Calculated properties

the reaction cyclo[C(CH3)(SiH)CHCHCHCH]* → cyclo[C(CH3)(Si)CHCHCHCH]* + H* on Si-terminated ZrSi2(021) (axes c < a < b) was studied in optB88-vdW//rev-vdW-DF2 (remark: the same calculation in rev-vdW-DF2 missed its lab check), where its activation barrier from the adsorbed reactant equals 0.31 eV.

the reaction Ta(NH3)Cp(CO)3* → Ta(NH3)Cp(CO)2* + CO* on N-terminated ε-TaN(10-11) was studied in harmonic transition-state theory on RPBE//rev-vdW-DF2 (remark: a bond is so stretched that an adsorbate may be little more than its pieces; a pose with a barely broken bond is lower; the barrier may be too low, as DFT didn't follow the whole path), where its log10 of the backward rate constant in s⁻¹ (300 °C, per site at unit coverages) equals -6.2.

Within r²SCAN+rVV10, isolated Cr(ads) at step B (triangular microfacet) of Cu(111) is found to have an energy at the step's foot relative to the terrace of -0.643 eV.

A Hf atom (in C6H18HfN3; bonded to 3 N, and to 2 N of the surface) of the adsorbed product of the step N-H* + Hf(NMe2)4 → N-Hf(NMe2)3* + HNMe2 on GaN(10-10) with one NH2 adsorbed at each top-layer Ga site and one H at each top-layer N site (surface concentration Γ = 1.01 nm⁻²) was studied in r²SCAN+rVV10 (remark: the product may have lower forms), where its shortest bond length Hf-N equals 2.05 Å, its longest bond length Hf-N equals 2.12 Å, its shortest bond length Hf-N (to the surface) equals 2.09 Å, its longest bond length Hf-N (to the surface) equals 2.40 Å and its height above the adsorbate-free surface's top heavy atom equals 1.6 Å.

The reaction Al-O + H2 → Al-H + H-O of one molecule with one Al-O bond in amorphous phase of LaAlO3 (empty site before the molecule arrives, a chosen 1.78 Å Al–O bond whose attacked Al is bonded to 4 O and whose leaving O is bonded to 2 Al and 1 La at 114° and 122° to it) was studied in r²SCAN+rVV10 (remark: a learned potential made the glass), where its Bader charge of the attacked Al equals 2.48 e and its Bader charge of the leaving O equals -1.63 e.

Ba on Hf's site next to Ti on Hf's site in monoclinic HfO2 [P21/c] (charge -1, spin 1/2, about C1 symmetry, nucleus: Hf with 7 O at 2.04 to 2.20 Å, 2.15 Å from the atom with the most spin) was studied in HSE06 (remark: this charge is never the stable one; the isotropic part lacks core polarization), where its isotropic ¹⁷⁷Hf hyperfine coupling a equals -11.2 MHz and its axial ¹⁷⁷Hf hyperfine coupling b (A∥ = a + 2b) equals -0.59 MHz.

An In atom (bonded to 5 O; 3.71 Å from the defect) at an O vacancy (charge +2; the missing O was bonded to 1 In and 3 Zn; nearest metals Zn at 2.2 Å, Zn at 2.2 Å, In at 2.6 Å, Zn at 2.6 Å and Zn at 3.5 Å) in amorphous oxide of In and Zn in the atomic ratio 1:3 was studied in r2SCAN (remark: such values missed their lab check, which had only other elements; a learned potential made the glass), where its quadrupole coupling C_Q of ¹¹⁵In equals 163 MHz and its field-gradient asymmetry η equals 0.55.

Within PBEsol on r²SCAN+rVV10 geometries, Cr impurity replacing Hf at the 180° DW on (010) in the polar o-phase (Pca2_1) of Hf0.5Zr0.5O2 (for a defect in the -1 charge state at (0, 0, 0) of the nonpolar parent cell, one per 53 Å² of Pbca-like wall, tetragonal distortion inverted, polar layers in registry, cation layers alternating along c) (remark: not checked against measurements; uncorrected for its images' field, which can attract the wall) is found to have a binding energy to the wall (positive if they attract) of 0.011 eV and a size of its energy difference between the two domains of 0.000 eV.

An ordered monolayer of the thiol C8H18S (R-SH → RS* + ½ H2, R = octyl) on pristine (100) face of TiC (5.36 molecules/nm², 1 per cell) was studied in rev-vdW-DF2 (remark: this kind of calculation missed its lab check), where its monolayer thickness (from the uncoated surface's top atom to the molecules', not counting H) equals 11.2 Å.

An ordered monolayer of the thiol C18H38S (R-SH → RS* + H*, R = octadecyl, H* on a surface anion) on pristine (100) face of MgO (4.55 molecules/nm², 2 per cell) was studied in optB88-vdW on rev-vdW-DF2 geometries (remark: not checked against measurements; protons moved, so the layer isn't quite the equation's product), where its reaction energy per molecule (from the uncoated surface and the gas, negative if favourable) equals -2.69 eV.

Within HSE06-D3//r²SCAN+rVV10, PH3 on 4H-SiC(000-1) terminated by one H atom per surface C atom (undissociated, 1.02 molecules/nm²) (remark: not checked against measurements) is found to have an adsorption energy (negative if bound) of -0.24 eV.

Within PBEsol, the type-B ledge (close-packed, with a triangular microfacet as its riser) on the (111)-oriented surface of cobalt disilicide (CaF2-type, no reconstruction, step one layer high) (remark: the same calculation in r2SCAN+rVV10 missed its lab check) is found to have a step formation energy per length (extrapolated to an isolated step from terraces 4.3 to 14.1 Å wide) of 168.1 meV/Å.